{"compound": "SrLaAuSTe2", "space_group": "Cmcm", "system": "(010) surface, 7.2 Å film", "method": "r2SCAN+SOC", "remark": "doubtful: it includes the strain energy of another functional's geometry", "surface energy [J/m2]": 0.52}
{"compound": "tetragonal AgCuAl2Se4", "space_group": "I-42m, #121", "method": "GGA-PBEsol", "calculated widest gap near the Fermi level [eV]": 0.551, "calculated gap between filled and empty levels [eV]": 0.551}
{"compound": "tetragonal VCo3Ni4(100) surface", "space_group": "I4/mmm, #139", "system": "8.6 Å thick film", "method": "BEEF-vdW", "remark": "doubtful", "density of states within about 0.2 eV of the Fermi level [states/eV per atom]": 1.240, "spin polarisation near the Fermi level [%]": -54.51, "largest spin moment on one atom [μB]": 1.898}
{"compound": "orthorhombic CsRbAs3", "space_group": "Fmmm, #69", "method": "HSE06 hybrid DFT", "calculated widest gap near the Fermi level [eV]": 0.890, "calculated gap between filled and empty levels [eV]": 0.890}
{"compound": "Mo", "system": "substitutional lithium, 1/32 substitution", "method": "GGA-PBEsol", "remark": "doubtful", "density of states within about 0.4 eV of the Fermi level [states/eV per atom]": 0.597}
{"compound": "orthorhombic Al6As5Sb", "space_group": "Pmm2, #25", "system": "neutral antisite arsenic on the antimony sublattice, 48-atom simulation cell", "method": "GGA-PBEsol", "calculated widest gap near the Fermi level [eV]": 0.959, "calculated gap between filled and empty levels [eV]": 0.959}
{"compound": "TiMnSb", "space_group": "P4/nmm", "method": "PET-OMat-S (machine-learned potential)", "bulk modulus [GPa]": 103}
{"compound": "AlMg2SbO6", "space_group": "R3", "method": "r2SCAN meta-GGA", "electron effective mass [m_e]": 0.41}
{"compound": "monoclinic CoPdAu2Sn4(010) surface", "space_group": "C2/m, #12", "system": "4.1 Å thick film", "method": "HSE06 hybrid DFT", "work function [eV]": 4.56}
{"compound": "monoclinic Fe3Sn4", "space_group": "C2/m, #12", "system": "neutral vacancy on the tin sublattice (site 1 of 2), supercell of 28 atoms, under iron-rich conditions", "method": "r2SCAN meta-GGA", "remark": "doubtful: it includes the strain energy of another functional's geometry", "formation energy [eV]": 1.85}
{"compound": "rhombohedral Cd5Zn2S6Se", "space_group": "R3m, #160", "system": "neutral selenium interstitial, 42-atom simulation cell", "method": "HSE06 hybrid DFT", "calculated widest gap near the Fermi level [eV]": 1.202, "calculated gap between filled and empty levels [eV]": 1.202}
{"compound": "CaIrP", "space_group": "P213", "system": "Co substituting for Ir, 1 in 8", "method": "r2SCAN+rVV10", "substitution energy [eV]": 0.90}
{"compound": "Cu2O", "space_group": "Cmcm", "system": "(100) surface, 11.0 Å film", "method": "HSE12s", "ionization potential [eV]": 6.30, "measured": "Cu2O (Pn-3m): ionisation energy = 5.4 eV"}
{"compound": "Cd2Hg3STe4", "space_group": "Cm", "system": "(010) surface, 6.8 Å film", "method": "r2SCAN meta-GGA", "calculated band gap [eV]": 1.34}
{"compound": "monoclinic Sn2Ge3SeTe4", "space_group": "Cm, #8", "system": "neutral vacancy on the tellurium sublattice (site 2 of 4), 30-atom simulation cell", "method": "r2SCAN+rVV10", "calculated gap between filled and empty levels [eV]": 0.073}
{"compound": "hexagonal LaRh2(10-10) surface", "space_group": "P63/mmc, #194", "system": "13.9 Å thick film", "method": "rev-vdW-DF2", "remark": "doubtful: it includes the strain energy of another functional's geometry", "surface energy [J/m2]": 1.63}
{"compound": "Ag2Al", "space_group": "P21/m", "system": "(010) surface, 10.4 Å film", "method": "r2SCAN+SOC", "remark": "doubtful", "density of states within about 0.2 eV of the Fermi level [states/eV per atom]": 0.262}
{"compound": "monoclinic Ge3SiC", "space_group": "C2/m, #12", "system": "neutral vacancy on the germanium sublattice (next to 1 C), 30-atom simulation cell", "method": "AM05", "density of states within about 0.4 eV of the Fermi level [states/eV per atom]": 0.215}
{"compound": "monoclinic SrCO3(010) surface", "space_group": "P21/m, #11", "system": "7.6 Å thick film", "method": "r2SCAN meta-GGA", "electron affinity [eV]": 1.47}
{"compound": "rhombohedral BeHgS2(11-20) surface", "space_group": "R3m, #160", "system": "5.6 Å thick film", "method": "MACE-MPA-0 (machine-learned potential)", "surface energy [J/m2]": 0.14}
{"compound": "trigonal SrCu2SnSb2", "space_group": "P-3m1, #164", "system": "germanium substitutional on antimony, 1/8 substitution", "method": "r2SCAN meta-GGA", "substitution energy [eV]": 0.55}
{"compound": "In2Al3P2As3", "space_group": "C2", "system": "(100) surface, 13.6 Å film", "method": "r2SCAN meta-GGA", "electron affinity [eV]": 3.43}
{"compound": "trigonal Na6OTe2(10-10) surface", "space_group": "P-3m1, #164", "system": "17.6 Å thick film", "method": "r2SCAN meta-GGA", "ionization potential [eV]": 4.65}
{"compound": "pyrite-type SnN2", "system": "neutral interstitial hydrogen, supercell of 24 atoms, under tin-rich conditions", "method": "SOGGA", "remark": "doubtful: it includes the strain energy of another functional's geometry", "formation energy [eV]": 2.34}
{"compound": "hexagonal NiCu(10-10) surface", "space_group": "P63/mmc, #194", "system": "6.4 Å thick film", "method": "PBEsol+DMFT", "largest lasting moment of a d shell in the paramagnet [μB]": 0.570, "largest instantaneous moment of a d shell [μB]": 1.016, "mass enhancement of the quasiparticles": 2.659}
{"compound": "tetragonal Ba2Ag3GaSn4", "space_group": "P-4m2, #115", "system": "cadmium substitutional on silver (4-fold site), 1/12 substitution", "method": "SG4", "remark": "doubtful: it includes the strain energy of another functional's geometry", "substitution energy [eV]": -0.13}
{"compound": "AuCu", "space_group": "P-3m1", "system": "Co substituting for Cu, 1 in 18", "method": "r2SCAN+rVV10", "density of states within about 0.4 eV of the Fermi level [states/eV per atom]": 0.314, "spin polarisation near the Fermi level [%]": -4.01, "largest spin moment on one atom [μB]": 1.950}
{"compound": "Ta2RhC", "space_group": "R-3m", "system": "neutral Ta vacancy, 28-atom cell, from the pure elements", "method": "PET-OMAD-S (machine-learned potential)", "formation energy [eV]": 4.11}
{"compound": "orthorhombic SrAg2GaSn(010) surface", "space_group": "Imm2, #44", "system": "4.5 Å thick film", "method": "vdW-DF3-opt2", "density of states within about 0.2 eV of the Fermi level [states/eV per atom]": 0.586}
{"compound": "orthorhombic NbW3S6Se2", "space_group": "Amm2, #38", "method": "rVV10", "density of states within about 0.4 eV of the Fermi level [states/eV per atom]": 0.236}
{"compound": "tetragonal Y4N3(100) surface", "space_group": "I4/mmm, #139", "system": "4.9 Å thick film", "method": "SOGGA", "work function [eV]": 2.25}
{"compound": "tetragonal Bi2O2ClBr", "space_group": "P4mm, #99", "method": "r2SCAN+D3(BJ)", "electron effective mass [m_e]": 0.37}